Computed values

crystal  space group  system  method  distance from the Cd atom to its nearest neighbour, F (charge -2) [Å]  displacement of the Cd atom from the lattice site (charge -2) [Å]
rutile magnesium fluoride  P42/mnm, tetragonal  magnesium-site cadmium (Cd_Mg)  r²SCAN  2.44  0.84